Calculated properties

- cubic ZrS2 (space group Fm-3m, #225): optB88-vdW (remark: doubtful) electronic DOS in a window of about ±0.2 eV centered on the Fermi energy 0.141 states/eV per atom
- monoclinic Cr2CuSe2O10 (space group C2/m, #12): PBE+U E_form -1.33 eV atom⁻¹
- trigonal Cd2CaAs2 (space group P-3m1, #164), (0001) biaxial strain, ε = +3%: PBE (remark: without LO-TO splitting) highest Γ-point phonon frequency 169 1/cm
- orthorhombic Ta2O5 (space group Pmm2, #25), (001) biaxial strain, ε = -1.6%: LDA unit-cell edge length a 3.752 Å, lattice parameter b 7.127 Å, c-axis length 6.227 Å, volumetric mass density 8.813 g cm⁻³, mean nearest-neighbour (NN) spacing 1.912 Å, d_min(Ta–first shell) 1.893 Å; vs lab value: unstrained Ta2O5 (phase not stated): density 8.2 g/cm³ (given as specific gravity)